DFT results

When FeScAlCrTe6 (Cm) is calculated with r²SCAN+rVV10, the largest site-resolved magnetic moment is 3.38 μB, the magnetic polarization J is 0.12 T and the energetic preference for ferromagnetism over the lowest-lying alternative ordering is -107 meV per magnetic atom.
We ran r²SCAN+U on monoclinic BaCeCl5 (C2/c) (remark: the magnetic order is undecided) and found that its magnetization M is 0.14 μ_B/atom.
We ran r²SCAN on HfNbSi2 (P4/mbm) and found that its formation energy from the elements is -0.67 eV/atom.
We ran r²SCAN, harmonic on VCoB4 (R-3m) and found that its lowest optical phonon frequency ω_opt(Γ) in r2SCAN (< 0 if imaginary) is 140 cm-1, its r2SCAN maximum zone-center phonon frequency without the nonanalytic correction is 907 cm-1, its r2SCAN frequency of the softest cell-doubling mode (imaginary shown as negative) is -94 cm-1, its r²SCAN minimum phonon frequency (negative if imaginary, otherwise set to 0) is -94 cm-1 and its maximum phonon wavenumber at the r2SCAN level is 954 cm-1.
We ran r²SCAN+rVV10 on triclinic MgWMo2Se6 (P1) and found that its formation energy from the elements is -0.66 eV/atom.
We ran PBEsol+DMFT at 600 K with a fixed double counting on Fe3Co4In (Im-3m) (double counting: fixed, bands: pbesol, kelvin: 600) and found that its relative DMFT spectral weight of the magnetic ions at the poorer gap edge (taken as 0 for no gap or a gap set by a wide band) is 0.00 % and its mean persistent Fe moment (DMFT) is 2.50 μB.
We ran r²SCAN+rVV10 on the (001) surface plane of orthorhombic TaMnFe2OsGe (Cmc21) and found that its surface energy γ is 2.62 J m-2.
We ran HSE on B-phase vanadium dioxide (remark: the magnetic order is undecided) and found that its largest site-resolved magnetic moment is 0.80 μB, its magnetic polarization J is 0.00 T and its energetic preference for ferromagnetism over the lowest-lying alternative ordering is -1 meV per magnetic atom.
We ran r²SCAN+rVV10 on ZrTe2 (P63/mmc) and found that its incompressibility is 29 GPa.
We ran r²SCAN on the (110) surface of SrCaVWO6 (P-1) and found that its surface energy γ is 1.40 J m-2.
When IrAg (P2/m) is calculated with r²SCAN, the formation energy from the elements is 0.04 eV/atom.
When the (100) surface of Mn3Ga (I4/mmm) is calculated with r²SCAN, the surface energy γ is 1.61 J m-2.
We ran r²SCAN on cubic BaAu (Fm-3m) and found that its theoretical energy band gap is 0.00 eV.
When Mo3Te5 (P63/mmc) is calculated with r²SCAN+rVV10, the mass density is 7.82 g/cm3, the E_hull (compound itself excluded from the hull) is 220 meV/atom, the atomization energy per atom is 3.90 eV/atom and the Fermi-level density of states is 0.25 per eV per atom.
We ran r²SCAN+rVV10 on GeBPO5 (P-1) and found that its magnetization M is 0.00 μ_B/atom.
We ran the RPA on formation and cohesion (on r²SCAN's orbitals) on monoclinic Al(AsF6)F2 (C2/m) and found that its atomisation energy per atom within the random phase approximation (RPA) is 4.00 eV/atom.
We ran GGA-PBEsol on hexagonal TiMnGe (P-62m) and found that its formation energy from the elements is -0.54 eV/atom.
When the (310) surface plane of orthorhombic Cr2Se2S (Pbcn) is calculated with r²SCAN+rVV10, the surface energy γ is 0.91 J m-2.
When rhombohedral HgCdTe2 (R3m) is calculated with HSE, the theoretical min. direct gap is 0.59 eV and the theoretical electronic band gap E_g with SOC included is 0.29 eV.
When the (012) surface plane of orthorhombic ZnSn3Sb2 (Pmma) is calculated with r²SCAN+rVV10, the surface energy γ is 0.65 J m-2.
We ran r²SCAN on cubic LiNbMnAl (F-43m) and found that its magnetization M is 0.50 μ_B/atom.
When monoclinic Sr3IrO5 (P21) is calculated with r²SCAN, the mass density is 6.57 g/cm3, the E_hull (compound itself excluded from the hull) is 62 meV/atom and the atomization energy per atom is 5.29 eV/atom.
When rhombohedral In2RuO6 (R-3m) is calculated with r²SCAN, the atomic volume is 11.9 Å³/atom.
We ran r²SCAN on trigonal CuScO (P-3) and found that its formation energy from the elements is -2.12 eV/atom.